[r²SCAN+rVV10] monoclinic C12H14Br2N2Zn (C2/c, No. 15): minimum nitrogen–hydrogen bond distance d_min = 1.02 angstrom, minimum hydrogen–carbon bond distance d_min = 1.08 angstrom, d_NN(C–C) = 1.39 angstrom, minimum nitrogen–zinc bond distance d_min = 2.04 angstrom, minimum zinc–bromine bond distance d_min = 2.39 angstrom
[DFT-r2SCAN] Rb2NaMg2H7 (I4/mmm): minimum magnesium–hydrogen bond distance d_min = 1.88 angstrom, minimum sodium–hydrogen bond distance d_min = 2.73 angstrom, minimum rubidium–hydrogen bond distance d_min = 2.84 angstrom
[r²SCAN+rVV10] orthorhombic Ba7BiS5 (barium bismuth sulfide) (Cmcm, No. 63): minimum barium–sulfur bond distance d_min = 3.10 angstrom, minimum barium–bismuth bond distance d_min = 3.49 angstrom
[r²SCAN+U] MgMnCm2O6 (P21/c): minimum manganese–oxygen bond distance d_min = 1.90 angstrom, minimum magnesium–oxygen bond distance d_min = 2.05 angstrom, shortest Cm–O bond length = 2.33 angstrom
[DFT-r2SCAN] α-AgVO3 (C2/c, No. 15): minimum vanadium–oxygen bond distance d_min = 1.66 angstrom, minimum silver–oxygen bond distance d_min = 2.21 angstrom
[DFT-r2SCAN] SmNi4Si (Cmmm): minimum nickel–silicon bond distance d_min = 2.35 angstrom, minimum samarium–nickel bond distance d_min = 2.79 angstrom
[DFT-r2SCAN] rhombohedral Fr2RaP2O6 (R-3m, No. 166): minimum phosphorus–oxygen bond distance d_min = 1.54 angstrom, minimum radium–oxygen bond distance d_min = 2.74 angstrom, minimum francium–oxygen bond distance d_min = 3.28 angstrom
[DFT-r2SCAN] tetragonal Ta-V-W compound TaVW4 (P4/mmm, No. 123): minimum vanadium–tungsten bond distance d_min = 2.70 angstrom, d_NN(W–W) = 2.72 angstrom, minimum tantalum–tungsten bond distance d_min = 2.78 angstrom
[DFT-r2SCAN] cubic perovskite KMgCl3: minimum magnesium–chlorine bond distance d_min = 2.48 angstrom, minimum potassium–chlorine bond distance d_min = 3.51 angstrom
[r²SCAN+U] trigonal TlBaUBr6 (thallium barium uranium bromide) (P-31c, No. 163): minimum uranium–bromine bond distance d_min = 2.93 angstrom, minimum barium–bromine bond distance d_min = 3.23 angstrom, minimum thallium–bromine bond distance d_min = 3.36 angstrom
[r²SCAN+rVV10] triclinic Gd4CoI5 (gadolinium cobalt iodide) (P-1, No. 2): minimum gadolinium–cobalt bond distance d_min = 2.53 angstrom, minimum gadolinium–iodine bond distance d_min = 3.13 angstrom
[DFT-r2SCAN] cubic Y-Mg-Ag compound YMgAg2 (Fm-3m, No. 225): minimum magnesium–silver bond distance d_min = 3.02 angstrom, minimum yttrium–silver bond distance d_min = 3.02 angstrom
[r²SCAN+rVV10] monoclinic K3BP2 (C2/c, No. 15): minimum boron–phosphorus bond distance d_min = 1.77 angstrom, minimum potassium–boron bond distance d_min = 3.03 angstrom
[DFT-r2SCAN] cubic Ba-Zn compound Ba4Zn (Pm-3m, No. 221): minimum barium–zinc bond distance d_min = 3.34 angstrom, d_NN(Ba–Ba) = 4.72 angstrom
[r²SCAN+rVV10] orthorhombic AgAl4Te7 (silver aluminum telluride) (Pmn2_1, No. 31): minimum aluminum–tellurium bond distance d_min = 2.60 angstrom, minimum silver–tellurium bond distance d_min = 2.70 angstrom
[DFT-r2SCAN] tetragonal Y2Mn3RuGe4 (yttrium manganese ruthenium germanide) (P-4m2, No. 115): minimum manganese–germanium bond distance d_min = 2.46 angstrom, minimum ruthenium–germanium bond distance d_min = 2.46 angstrom, minimum yttrium–germanium bond distance d_min = 3.12 angstrom
[DFT-r2SCAN] monoclinic RbMnPaN3 (rubidium manganese protactinium nitride) (P2_1/m, No. 11): minimum manganese–nitrogen bond distance d_min = 1.91 angstrom, minimum protactinium–nitrogen bond distance d_min = 2.25 angstrom, minimum rubidium–nitrogen bond distance d_min = 3.08 angstrom
[DFT-r2SCAN] hexagonal CaCu2Ge (calcium copper germanide) (P6_3/mmc, No. 194): minimum copper–germanium bond distance d_min = 2.44 angstrom, minimum calcium–copper bond distance d_min = 2.93 angstrom
[DFT-r2SCAN] orthorhombic Pd-Ag-Au compound PdAg2Au4 (Cmmm, No. 65): d_NN(Ag–Ag) = 2.80 angstrom, minimum palladium–gold bond distance d_min = 2.82 angstrom, d_NN(Au–Au) = 2.85 angstrom
[DFT-r2SCAN] monoclinic Ce3NCl3 (P2_1/m, No. 11): minimum cerium–nitrogen bond distance d_min = 2.44 angstrom, minimum cerium–chlorine bond distance d_min = 2.83 angstrom
[r²SCAN+rVV10] K2NaMgBr5 (Cmc21): minimum magnesium–bromine bond distance d_min = 2.51 angstrom, minimum sodium–bromine bond distance d_min = 2.88 angstrom, minimum potassium–bromine bond distance d_min = 3.14 angstrom
[DFT-r2SCAN] tetragonal Y-Ni-Au-Al compound Y2NiAuAl6 (P4mm, No. 99): minimum nickel–aluminum bond distance d_min = 2.29 angstrom, minimum gold–aluminum bond distance d_min = 2.45 angstrom, minimum yttrium–aluminum bond distance d_min = 3.08 angstrom
[DFT-r2SCAN] AuRhSe2 (R-3m): minimum gold–selenium bond distance d_min = 2.42 angstrom, minimum rhodium–selenium bond distance d_min = 2.48 angstrom
[r²SCAN+U] trigonal LiAc3Co2O9 (lithium actinium cobalt oxide) (P-3m1, No. 164): minimum cobalt–oxygen bond distance d_min = 1.82 angstrom, minimum lithium–oxygen bond distance d_min = 2.05 angstrom, minimum actinium–oxygen bond distance d_min = 2.74 angstrom